Q: What does HSE06 give for the (010) surface plane of orthorhombic Sc2S2Te (space group Immm) (10.1-Å-thick slab)?
A: The surface energy is 0.3 J/m².

Q: What does PBEsol give for orthorhombic Ga2PSb (space group Pmc21)?
A: The elastic Debye temperature is 319.2 K.

Q: What does PET-OMat-S (machine-learned potential) give for Al substituting for Mn in MnSe (space group I-4m2) (1 in 16) (remark: doubtful)?
A: The substitution energy is -0.8 eV.

Q: What does OFR2 give for a Ru substitutional on Nb (Ru_Nb) (site 2 of 2) in hexagonal NbSe2 (space group P63/mmc) (1 of 16 replaced) (remark: doubtful: it includes the strain energy of another functional's geometry)?
A: The substitution energy is 1.0 eV.

Q: What does PBEsol give for the (100) surface plane of orthorhombic MoP2 (space group Cmc21) (6.2-Å-thick slab)?
A: The work function is 4.5 eV.

Task: estimate the PBEsol result for rhombohedral Fe3Ge2 (space group R-3m).
Answer: transverse speed of sound in a polycrystal 3.224 km/s and elastic Debye temperature 455.9 K

Q: What does LDA give for tetragonal Hf3Te2 (space group I4/mmm)?
A: The density of states within about 0.4 eV of the Fermi level is 0.634 states/eV per atom.

Task: estimate the r2SCAN result for the (11-20) surface plane of rhombohedral BaAuZnIn (space group R3m) (11.4-Å-thick slab) (remark: doubtful).
Answer: density of states within about 0.2 eV of the Fermi level 0.472 states/eV per atom

Q: What does BEEF-vdW give for a neutral missing Rh atom (v_Rh) (5-fold site) in tetragonal Sr2Rh3PdGe4 (space group P-4m2) (30-atom host supercell)?
A: The density of states within about 0.4 eV of the Fermi level is 0.603 states/eV per atom.

Task: estimate the HSE06 result for the (10-10) surface of MoCo2 (space group P63/mmc) (4.0 Å film) (remark: doubtful).
Answer: work function 3.9 eV

Q: What does r2SCAN+rVV10 give for V substituting for Ti in Ba2TiFeO6 (space group Fm-3m) (1 in 4)?
A: The substitution energy is 1.0 eV.

Q: What does LDA give for a sheet of W2SnS4Se2 (remark: doubtful)?
A: The electron affinity is 5.4 eV.

Task: estimate the PBEsol result for the (110) surface plane of tetragonal Pt3PdNi4 (space group P4mm) (5.7-Å-thick slab).
Answer: surface energy 2.4 J/m²

Q: What does vdW-DF2 give for a neutral Y interstitial in Y6ScGaN8 (space group R-3m) (48-atom cell)?
A: The theoretical widest gap near the Fermi level is 0.516 eV and the theoretical gap between filled and empty levels is 0.000 eV.

Q: What does r2SCAN give for the (11-20) surface plane of rhombohedral LaPtPdIn (space group R3m) (4.6-Å-thick slab)?
A: The mean distance to the nearest neighbour is 2.781 Å, the distance between the film's outermost nuclei is 2.667 Å and the shortest distance between two atoms is 2.717 Å.

Task: estimate the r2SCAN result for the (11-20) surface plane of CuPt-ordered InGaSb2 (8.9-Å-thick slab).
Answer: electron affinity 3.9 eV